Calculated properties

[PBEsol on r2SCAN geometries] Ti atom inserted into amorphous NbN, atom relaxed after insertion at the largest voids, unweighted mean over sites (remark: the same calculation in r2SCAN missed its lab check; a learned potential made the glass; some hops end in hardly any well; the glass settled further at some sites; single hops understate the barrier to diffusion): barrier of the easiest single hop = 1.48 eV, solution energy at the easiest hop's saddle (against bulk Ti) = -0.25 eV
[r²SCAN] monoclinic Ga2O3, oxygen divacancy, 3-fold Ga-coordinated O site (mean distance 1.91 Å) and 3-fold Ga-coordinated O site (mean distance 1.87 Å), total magnetic moment 1 μB for q = +1 and 0 μB for q = 0, metastable configuration for q = 0 (remark: one charge is never the lowest (negative U); the host also self-traps holes; such energies were too low in their lab check): vertical emission energy if radiative (hole capture at charge 0) = 1.29 eV